First-principles data

(001) Bi16Sc15ZrS48 surface [R3] | r2SCAN | surface energy: 0.48 J/m²
La4In2O [I4/mmm], (001) surface | r2SCAN+rVV10 | surface energy: 0.71 J/m²
(103) BaZnGa3 surface [I4mm] | r2SCAN | surface energy: 0.84 J/m²
Nd4Zr3TiO14 [R-3m], (10-17) surface | r2SCAN | surface energy: 1.27 J/m²
(100) Ti2VO4 surface [Fdd2] | r2SCAN | surface energy: 1.67 J/m²
(210) Li2PtIn surface [F-43m] | r2SCAN | surface energy: 0.99 J/m²
MgAl2GeN4 [Pmn21], (230) surface | r2SCAN | surface energy: 2.14 J/m²
Pd4AuB [C2/c], (111) surface | r2SCAN | surface energy: 1.47 J/m²
(332) Co2B surface [I4/mcm] | r2SCAN | surface energy: 2.77 J/m²
Fe3Ni2 [P4/mmm], (103) surface | r2SCAN | surface energy: 2.52 J/m²
(001) BaCu9Sn4 surface [I4/mcm] | r2SCAN | surface energy: 0.82 J/m²
Fe3Co7 [C2/m], (010) surface | r2SCAN | surface energy: 2.53 J/m²
Cd3Ga2Te6 [C2], (20-1) surface | r2SCAN+rVV10 | surface energy: 0.40 J/m²
Cr5B3 [I4/mcm], (112) surface, no spin | r2SCAN | surface energy: 3.55 J/m²
(110) half-Heusler MgAgSb surface | r2SCAN | surface energy: 0.68 J/m²
(102) Ba4Pt surface [P2/m] | r2SCAN+rVV10 | surface energy: 0.35 J/m²
AlTa11N12 [R32], (11-20) surface | LDA | surface energy: 2.70 J/m²
(015) ZnGaPbSb3 surface [Imm2] | r2SCAN+rVV10 | surface energy: 0.55 J/m²
(100) orthorhombic Sb2S3 surface | r2SCAN+rVV10 | surface energy: 0.23 J/m²
Li2AgSn2 [I41/amd], (116) surface | r2SCAN+rVV10 | surface energy: 0.85 J/m²
AgCuZnSnSe4 [I-4], (213) surface | r2SCAN (remark: may be polar) | surface energy: 0.43 J/m²
(100) K4HfTe4 surface [P4_2/nmc] | r2SCAN+rVV10 | surface energy: 0.27 J/m²
(100) Y3InN surface [Pm-3m] | r2SCAN | surface energy: 1.17 J/m²
(20-1) CaRh3 surface [C2/m] | r2SCAN | surface energy: 1.60 J/m²
(210) SbBr3 surface [Pnma] | r2SCAN+rVV10 | surface energy: 0.15 J/m²
(10-1) AgRu(SO4)2 surface [C2/m] | r2SCAN | surface energy: 0.46 J/m²
(111) Ti2AgBe2 surface [P4/mbm] | r2SCAN | surface energy: 2.33 J/m²
(11-21) Pd2Au3In3 surface [P-62m] | RPBE | surface energy: 0.50 J/m²
(001) Bi31NiO32Se16 surface [P4mm], a different cut | r2SCAN (remark: may be polar) | surface energy: 0.96 J/m²
(201) ScIrGe surface [Pnma] | r2SCAN | surface energy: 1.76 J/m²
(02-21) Ga3O3N surface [R-3m] | r2SCAN (remark: may be polar) | surface energy: 1.91 J/m²
Cu2Ga2Te3Se [C2], (001) surface | r2SCAN+rVV10 | surface energy: 0.58 J/m²